DFT results

one V atom on free-standing graphene with a six-atom hole (one ring) whose 6 rim atoms are replaced by O, where it lands by r2SCAN+rVV10 → Bader charge of V 0.92 e, m_Hirshfeld(V) 3.77 Bohr magnetons, M_tot 3.83 Bohr magnetons, shortest V-O distance 2.17 Å
bilayer of a-HfO₂ on top of a-InGaZnO₄, O atom (bonded to 2 Zn at 1.87 to 1.96 Å and 1 In at 2.07 Å; 1.7 Å from the defect's centre; at the interface) at interstitial H (charge +1; 1.7 Å into the amorphous HfO2 from the interface) in a stack by PBEsol ΔSCF on HSE06 geometries (remark: atoms' shifts narrowly missed their lab check; one small model of the interface) → ΔBE (O 1s, same atom, with defect minus without) 0.49 eV, O 1s ΔBE, initial-state part (with defect minus without, same atom) 0.52 eV, core-hole screening contribution to the O 1s shift with respect to the same atom in the absence of the defect -0.03 eV
monoclinic hafnium dioxide, V_O, O site, CN = 4, q = +2, N_def = 1e20 cm^-3, no phonon-carrier scattering, directional avg. by PBEsol (partly with r2SCAN force constants) + T-matrix and Boltzmann transport (remark: the same calculation in r2SCAN missed its lab check on dopants that give free carriers; the defect's scattering is probably a little low; the host's anharmonic force constants fit less well than usual; a lower structure may have been missed; this charge state may not be the stable one) → decrease in the lattice contribution to the thermal conductivity at 300 K 21 %, extra thermal resistivity at T = 300 K 21 m K/kW
La-doped layered hexagonal Al₀.₇₅Sc₀.₂₅N (16.7% of cation sites, layers held flat), in-plane lattice fixed to that of wurtzite (0001) at +1% biaxial strain, one Al₂₈Sc₁₂La₈N₄₈ special quasirandom structure by r2SCAN+rVV10 → unit-cell volume per cation site 24.27 Å³, axial ratio 1.430, mean of the two in-plane normal stresses (positive in tension) -12.0 GPa
SiCH₃(ads) + H(ads) → CH₄(ads) + Si(ads) on Si-terminated tetragonal MoSi₂(112) by optB88-vdW//rev-vdW-DF2 (remark: the same calculation in rev-vdW-DF2 missed its lab check; the surface itself rearranges) → activation barrier from reactants adsorbed at infinite separation 2.24 eV
c-[CH₂CH₂CH₂CH₂CH₂CH₂] adsorbed on Al₃Ti(110) with Al termination by rev-vdW-DF2 (remark: this method missed its lab check on binding energies) → ΔG of adsorption at 200 °C and a pressure of 10 Pa, harmonic adsorbate model 0.69 eV, ΔG of adsorption at 300 °C and a pressure of 10 Pa, harmonic adsorbate model 0.90 eV, ΔG of adsorption at 400 °C and a pressure of 10 Pa, harmonic adsorbate model 1.12 eV
elementary step CH₃CH* → CH₂CH* + H* at the Co/Si-terminated (110) surface of CoSi₂ by r2SCAN+rVV10//rev-vdW-DF2 (remark: the same calculation in rev-vdW-DF2 missed its lab check) → forward activation barrier from the adsorbed reactant 0.44 eV
amorphous indium gallium zinc oxide with an atomic ratio of In:Ga:Zn = 5:1:3, O atom (bonded to 2 In and 2 Zn; 2.67 Å from the defect) at an O vacancy holding two H (charge 0; as two H on metals; the missing O was bonded to 2 In and 1 Zn; nearest metals In at 2.1 Å, In at 2.1 Å, Zn at 2.2 Å, In at 3.2 Å and Zn at 3.2 Å) by r2SCAN (remark: such values missed their lab check; a learned potential made the glass) → nuclear quadrupole coupling constant C_Q of ¹⁷O 3.24 MHz, quadrupole asymmetry parameter η 0.63
ruthenium metal (space group P6₃/mmc, #194), Zr replacing Ru at the peak of the γ-surface path for a 1/3[1̄21̄0] displacement on (101̄0) by r2SCAN (remark: not checked against measurements; the reference site may not be converged) → segregation energy at the site closest to the fault plane (negative = bound) -0.998 eV
amorphous indium gallium zinc oxide with an atomic ratio of In:Ga:Zn = 1:3:2, Ga atom (bonded to 4 O at 1.80 to 1.88 Å), defect-free quenched configuration #1 by HSE06 on r2SCAN geometries (remark: such values missed their lab check; a learned potential made the glass) → ⁷¹Ga QCC (C_Q) 23.8 MHz
the gas-phase reaction WF6 + Si(OH)(OSiH3)3 → W(OSi(OSiH3)3)F5 + HF, second reactant: a molecular model of a lone silanol; surface modeled: silica by r2SCAN-D4//ωB97X-D3(BJ) (remark: not checked against measurements) → enthalpy of the singlet transition state relative to the separated reactants at 298 K 41.7 kJ mol⁻¹
the aqueous cleavage of the Si-Br bond of Si(SiH3)3-Br (a cluster model of silicon after a halogen's etch) by F⁻, 3 further explicit waters, etchant at 1 mol/L, associative path by PBE0-D3(BJ)/SMD//B3LYP-D4 (remark: this method missed its lab check; no saddle was found, so a constrained structure stands in for it; in ωB97M-V/SMD it lies below a neighboring minimum, so is no barrier from that side) → first transition-state free energy referenced to the reactants at infinite separation (silicon–fluorine bond formation, 25 °C) 39.7 kJ mol⁻¹
amorphous Al2O3 with 7.2 OH per nm², reaction [C4H10N]* + MoO2Cl2 → Cl* + [C4H10N]MoO2Cl* at a full inhibitor layer of butylamine (bound by BuNH2 + OH* → C4H10N* + H2O; 3.6 per nm²), less one molecule per cell,, 1.11 nm² cell by ωB97M-V//r2SCAN+rVV10 (remark: not checked against measurements; an unconfirmed saddle; one patch of a glass that a learned potential made; other bonds change too; the slab has a lower form) → ΔE_TS (vs. separated reactants) 0.02 eV, surface reaction barrier starting from the adsorbed state 1.33 eV
gaseous Mn(OAc), name: (acetato)manganese by binary-encounter-Bethe (BEB) theory on Hartree-Fock orbitals with an ωB97M-V threshold (remark: not checked against measurements; Hartree-Fock's electronic state may differ from DFT's) → Maxwellian electron-impact ionization rate coefficient at T_e = 2 eV 6.4e-16 m³/s, Maxwellian electron-impact ionization rate coefficient at T_e = 3 eV 3.2e-15 m³/s, Maxwellian electron-impact ionization rate coefficient at T_e = 5 eV 1.5e-14 m³/s, Maxwellian electron-impact ionization rate coefficient at T_e = 10 eV 6.9e-14 m³/s
w-Al₀.₆₇Sc₀.₃₃N(0001) capacitor (Mo(110) electrodes, shorted, V = 0), 8 cation planes thick, ordered alloy with zigzag chains of the rarer cation, bcc Mo strained to fit the film, abrupt single-domain model, with 2/3 N added for each outermost cation at its top interface, polarized away from the top interface, planes counted from the interface that the polarization points away from by r2SCAN+rVV10 (remark: not checked against measurements; an electrode reconstructed) → average Bader charge of the cations in cation plane 1 2.21 e, average Bader charge of the cations in cation plane 2 2.23 e, average Bader charge of the cations in cation plane 3 2.22 e, average Bader charge of the cations in cation plane 4 2.22 e, average Bader charge of the cations in cation plane 5 2.23 e, average Bader charge of the cations in cation plane 6 2.23 e
solid Hf(C13H21)(C7H7) (C13H21 has SMILES CC(C)(C)c1cc[c-](C(C)(C)C)c1, C7H7 has SMILES C1=CC=C[CH-]C=C1), molecular crystal, space group P21/c, 4 formula units per primitive cell, hypothetical packing copied from the Zr analogue by r2SCAN+rVV10//rev-vdW-DF2 (remark: the same calculation in rev-vdW-DF2 missed its lab check on differences between like compounds) → static energy of sublimation ΔE_sub, phonons and molecular vibrations excluded 129.6 kJ mol⁻¹, heat of sublimation at 298 K (approximated as static energy − 2RT) 124.7 kJ mol⁻¹
β-trisilicon tetranitride, interstitial hydrogen atom, ground-state structure at each charge state q by HSE06 (remark: not checked against measurements) → defect relaxation volume in charge state -1 at E_F = E_VBM 4.2 Å³, relaxation volume (charge state -1, electron reservoir at the CBM) 2.0 Å³, biaxial strain coefficient of the formation energy ((001) plane, tensile strain positive) in charge state -1, Fermi energy at the valence-band maximum -156 meV/%, rate of change of the formation energy with uniaxial-stress tensile strain along [100], q = -1, Fermi energy at the valence band edge, lowest value over orientations -98 meV/%, max. dE_f/dε over orientations (uniaxial stress ∥ [100], tensile ε > 0, q = -1, E_F = E_VBM) -18 meV/%
atomic Ir adsorbed on Ir(111) precovered with 7.8 CO per nm², 1.03 nm² of surface per periodic cell by rev-vdW-DF2 → shortest bond between an Ir atom of the adsorbate and an Ir atom of the surface 2.48 Å
CH₃CH₂CH₂* → CH₃CH₂CH* + H* on the Si-terminated C54-TiSi₂(111) surface by r2SCAN+rVV10//rev-vdW-DF2 (remark: not checked against measurements) → surface reaction energy ΔE, each adsorbate in its own cell 0.40 eV
Ag3 cluster adsorbed on monolayer WSe₂, before reaction with the surface by r2SCAN+rVV10 (remark: this method missed its lab check) → energy of the heaped or upright form less the flat-lying form -0.21 eV
RP Sr₄Ti₃O₁₀, (001) film at 0% biaxial strain, space group Cmce by r2SCAN+rVV10 (remark: not checked against measurements; its symmetry isn't settled) → normalized projection of the VBM onto O atoms 0.98, Ti weight at the conduction band minimum (CBM) 0.95
MoO2(C2H4)Br adsorbed on Mo(110) by r2SCAN+rVV10//rev-vdW-DF2 (remark: the same calculation in rev-vdW-DF2 missed its lab check) → formation energy w.r.t. Mo(s) + HBr(g) + CH₄(g) + H₂O(g) + H₂(g) -3.45 eV
zinc blende AlN with Dy on 8.33% of the cation sites, stress-free, one quasi-random Al44Dy4N48 cell by LDA (remark: not checked against measurements) → energy relative to the wurtzite phase 54.9 meV per formula unit
zinc blende Si₀.₅Ge₀.₅ (space group F4̄3m, #216), boron–vacancy defect pair (B_Si–V_Si), an ordered alloy, charge 0, spin 1/2, about Cs symmetry, nucleus: Ge with 3 Si at 2.41 to 2.46 Å, 3.7 Å from the atom with the most spin, mean of 2 alike by DD-PBE0 on HSE06 geometries → Voronoi spin population of the atom 0.060 electrons